First-principles data

Crystal & Space group & System & Theory & Result \\
\hline
GeScBiS₂Te₂ & No. 44 & (3+3) SL & DFT (r2SCAN) & mean distance from Bi to its 6 nearest neighbours 2.970 Å \\
BiK₂SbS₂Te₂ & No. 6 & (3+3) SL & DFT (PBEsol) & mean distance from Bi to its 6 nearest neighbours 2.986 Å; mean distance from Sb to its 6 nearest neighbours 2.930 Å \\
InBi & P21/m & 4 + 4 superlattice & DFT (PBEsol) & mean distance from Bi to its 6 nearest neighbours 3.300 Å; mean distance from In to its 6 nearest neighbours 3.205 Å \\